At the PBE0-D3(BJ) level, the gas-phase reaction InMe2(CH2tBu) → InMe2 + CH2tBu (remark: not checked against measurements) shows a bond dissociation enthalpy at 298 K of 243.4 kJ/mol and a reaction entropy at 298 K and 1 bar of 191 J/(mol K).
According to ωB97M(2)//PBE0-D3(BJ), the gas-phase reaction ZrCp2(NMe2)2 → ZrCp2(NMe2) + NMe2 (remark: not checked against measurements) has a bond dissociation enthalpy at 298 K of 293.1 kJ/mol.
At the CCSD(T)//PBE0-D3(BJ) level, the gas-phase reaction NbCl4(NiPr2) → NbCl4 + NiPr2 (remark: not checked against measurements) shows a bond dissociation enthalpy at 298 K of 262.7 kJ/mol.
According to ωB97M-V//PBE0-D3(BJ), the gas-phase reaction TeMe(vinyl) → TeMe + vinyl (remark: not checked against measurements; spin-orbit coupling is treated only roughly) has a bond dissociation enthalpy at 298 K of 254.4 kJ/mol, a Gibbs energy of reaction at 298 K and 1 bar of 205 kJ/mol, a Gibbs energy of reaction at 500 K and 1 bar of 172 kJ/mol and a Gibbs energy of reaction at 700 K and 1 bar of 138 kJ/mol.
At the ωB97M-V//PBE0-D3(BJ) level, the gas-phase reaction Si(NMe2)3(acac) → Si(NMe2)2(acac) + NMe2 (acac: acetylacetonato) (remark: not checked against measurements) shows a bond dissociation enthalpy at 298 K of 205.4 kJ/mol, a Gibbs energy of reaction at 298 K and 1 bar of 153 kJ/mol, a Gibbs energy of reaction at 500 K and 1 bar of 115 kJ/mol and a Gibbs energy of reaction at 700 K and 1 bar of 76 kJ/mol.
At the r²SCAN-D4//PBE0-D3(BJ) level, the gas-phase reaction AlMe(NH2)2 → AlMe(NH2) + NH2 (remark: not checked against measurements) shows a bond dissociation enthalpy at 298 K of 425.7 kJ/mol.
At the PBE0-D3(BJ) level, the gas-phase reaction SiCl2(CO) → SiCl2 + CO (remark: not checked against measurements) shows a bond dissociation enthalpy at 298 K of 17.6 kJ/mol and a reaction entropy at 298 K and 1 bar of 130 J/(mol K).
At the r²SCAN-D4//PBE0-D3(BJ) level, the gas-phase reaction Mo(NMe2)4 → Mo(NMe2)3 + NMe2 (remark: not checked against measurements) shows a bond dissociation enthalpy at 298 K of 268.5 kJ/mol.
According to CCSD(T)//PBE0-D3(BJ), the gas-phase reaction Sr(acac)2 → Sr(acac) + acac (acac: acetylacetonato) (remark: not checked against measurements) has a bond dissociation enthalpy at 298 K of 491.7 kJ/mol.
According to PBE0-D3(BJ), the gas-phase reaction Ru(iPr-fmd)3 → Ru(iPr-fmd)2 + iPr-fmd (iPr-fmd: N,N'-diisopropylformamidinato) (remark: not checked against measurements) has a bond dissociation enthalpy at 298 K of 271.2 kJ/mol and a reaction entropy at 298 K and 1 bar of 245 J/(mol K).
According to PBE0-D3(BJ), the gas-phase reaction Sr(thd)2 → Sr(thd) + thd (thd: 2,2,6,6-tetramethyl-3,5-heptanedionato) (remark: not checked against measurements) has a bond dissociation enthalpy at 298 K of 483.8 kJ/mol and a reaction entropy at 298 K and 1 bar of 221 J/(mol K).
At the PBE0-D3(BJ) level, the gas-phase reaction Ta(NtBu)(NH2)3 → Ta(NtBu)(NH2)2 + NH2 (remark: not checked against measurements) shows a bond dissociation enthalpy at 298 K of 417.9 kJ/mol and a reaction entropy at 298 K and 1 bar of 175 J/(mol K).
At the r²SCAN-D4//PBE0-D3(BJ) level, the gas-phase reaction WF5(SH) → WF5 + SH (remark: not checked against measurements) shows a bond dissociation enthalpy at 298 K of 264.5 kJ/mol.
According to ωB97M-V//PBE0-D3(BJ), the gas-phase reaction TaI5 → TaI4 + I (remark: unsure, as CCSD(T) disagrees) has a bond dissociation enthalpy at 298 K of 150.9 kJ/mol, a Gibbs energy of reaction at 298 K and 1 bar of 108 kJ/mol, a Gibbs energy of reaction at 500 K and 1 bar of 78 kJ/mol and a Gibbs energy of reaction at 700 K and 1 bar of 49 kJ/mol.
According to PBE0-D3(BJ), the gas-phase reaction Fe(C4H6)(CO)3 → Fe(C4H6)(CO)2 + CO (C4H6: butadiene) (remark: this method missed its lab check; a ground state's spin is unsure) has a bond dissociation enthalpy at 298 K of 174.0 kJ/mol and a reaction entropy at 298 K and 1 bar of 184 J/(mol K).
According to ωB97M-V//PBE0-D3(BJ), the gas-phase reaction B(OMe)3 → B(OMe)2 + OMe (remark: not checked against measurements) has a bond dissociation enthalpy at 298 K of 564.3 kJ/mol, a Gibbs energy of reaction at 298 K and 1 bar of 510 kJ/mol, a Gibbs energy of reaction at 500 K and 1 bar of 471 kJ/mol and a Gibbs energy of reaction at 700 K and 1 bar of 432 kJ/mol.
At the ωB97M(2)//PBE0-D3(BJ) level, the gas-phase reaction TaCl4(OEt) → TaCl3(OEt) + Cl shows a bond dissociation enthalpy at 298 K of 381.3 kJ/mol.
According to ωB97M(2)//PBE0-D3(BJ), the gas-phase reaction SiH3(CH2tBu) → SiH3 + CH2tBu has a bond dissociation enthalpy at 298 K of 362.1 kJ/mol.
At the ωB97M(2)//PBE0-D3(BJ) level, the gas-phase reaction Rh(iPr-amd)(CO)2 → Rh(CO)2 + iPr-amd (iPr-amd: N,N'-diisopropylacetamidinato) (remark: not checked against measurements; far from the other functionals) shows a bond dissociation enthalpy at 298 K of 420.8 kJ/mol.
According to r²SCAN-D4//PBE0-D3(BJ), the gas-phase reaction InMe2(NMe2) → InMe2 + NMe2 (remark: not checked against measurements) has a bond dissociation enthalpy at 298 K of 238.7 kJ/mol.
According to ωB97M(2)//PBE0-D3(BJ), the gas-phase reaction WOF4 → WF4 + O (remark: not checked against measurements) has a bond dissociation enthalpy at 298 K of 695.9 kJ/mol.
According to CCSD(T)//PBE0-D3(BJ), the gas-phase reaction TaCl(NH2)4 → Ta(NH2)4 + Cl has a bond dissociation enthalpy at 298 K of 430.7 kJ/mol.
At the r²SCAN-D4//PBE0-D3(BJ) level, the gas-phase reaction Y(nPr)Cl2 → YCl2 + nPr (remark: not checked against measurements) shows a bond dissociation enthalpy at 298 K of 262.1 kJ/mol.
At the r²SCAN-D4//PBE0-D3(BJ) level, the gas-phase reaction ReI5 → ReI4 + I (remark: a ground state's spin is unsure) shows a bond dissociation enthalpy at 298 K of 140.8 kJ/mol.